Task: estimate the HSE06 result for trigonal Mg<sub>2</sub>NaRb<sub>3</sub>Br<sub>8</sub> (#164).
Answer: calculated band gap 5.31 eV

Q: What does r2SCAN + spin-orbit coupling give for orthorhombic BiCa<sub>3</sub>P (#59)?
A: The valence spin splitting is 0.00 meV, the valence spin splitting coefficient α is 0.00 eV Å, the conduction spin splitting is 0.00 meV and the conduction spin splitting coefficient α is 0.00 eV Å.

Q: What does r2SCAN give for hexagonal Sn<sub>2</sub>Ga<sub>3</sub>PdCa<sub>3</sub> (#189)?
A: The absorption of a small sphere in water (400 to 700 nm) is 17 μm²/μm³ and the absorption of a small sphere in water (700 to 1350 nm) is 4.6 μm²/μm³.

Q: What does r2SCAN give for tetragonal Ga<sub>2</sub>Ir<sub>3</sub>W (#123)?
A: The colour CIELAB (L*) is 80, the colour CIELAB (a*) is 3, the colour CIELAB (b*) is 7 and the colour CIELAB (C*) is 7.

Q: What does r2SCAN give for V6PtGe (Pm-3)?
A: The states at the Fermi level is 1.10 per eV per atom.

Task: estimate the r2SCAN+rVV10 result for triclinic C<sub>10</sub>H<sub>24</sub>CdCl<sub>2</sub>N<sub>4</sub>S<sub>2</sub> (#2).
Answer: nearest neighbours (N–H) 1.03 Å, nearest neighbours (H–C) 1.09 Å, nearest neighbours (N–C) 1.18 Å, nearest neighbours (C–S) 1.63 Å, nearest neighbours (H–Cl) 2.15 Å and nearest neighbours (N–Cd) 2.30 Å

Task: estimate the r2SCAN result for L12 Cu<sub>3</sub>Pd (#221).
Answer: elastic constant (C11) 206 GPa, elastic constant (C12) 150 GPa and elastic constant (C44) 78.8 GPa

Q: What does r2SCAN+rVV10 give for monoclinic OsKONCl<sub>5</sub> (#11)?
A: The net moment is 0.00 μB/atom.

Task: estimate the r2SCAN+rVV10 result for C12H8N2O4Zn (Fdd2).
Answer: energy above hull 208 meV/atom, cohesive energy 5.29 eV/atom and density 1.87 g/cm³

Q: What does r2SCAN+U give for trigonal CrZnAgF<sub>6</sub> (#163)?
A: The electrons per atom (filled shells, F 2p) is 5.7 and the band centre from the valence band top (filled shells, F 2p) is -4.57 eV.

Task: estimate the r2SCAN result for monoclinic Pt<sub>2</sub>LiNa<sub>3</sub>O<sub>6</sub> (#12).
Answer: electron mass (along b) 1.1 m_e, electron mass (at 15° from the normal to the ab plane) 1.5 m_e and electron mass (at 15° from a) 2.4 m_e

Q: What does r2SCAN give for rhombohedral KOsP<sub>2</sub>O<sub>8</sub> (#148)?
A: The largest spin moment within a sphere is 1.34 μB.

Task: estimate the r2SCAN result for SrNbNiAs2 (I-4m2).
Answer: site moments (Nb) 0.24 μB and site moments (Ni) 0.11 μB

Task: estimate the HSE06 result for rhombohedral TiSc<sub>3</sub>Mg<sub>2</sub>S<sub>8</sub> (#166).
Answer: calculated band gap 1.73 eV

Q: What does r2SCAN give for monoclinic Au<sub>4</sub>MgY (#12)?
A: The field gradient Vzz (Y) is 1.69 ×10²¹ V/m², the field gradient's asymmetry (Y) is 0.39, the field gradient Vzz (Mg) is -0.28 ×10²¹ V/m², the field gradient's asymmetry (Mg) is 0.25, the quadrupole coupling size (Mg) is 1.33 MHz and the highest NQR line (Mg) is 0.393 MHz.

Q: What does r2SCAN give for tetragonal GaIr<sub>4</sub>Ca<sub>2</sub>Si<sub>3</sub> (#115)?
A: The absorption of a small sphere in water (400 to 700 nm) is 18 μm²/μm³ and the absorption of a small sphere in water (700 to 1350 nm) is 5.5 μm²/μm³.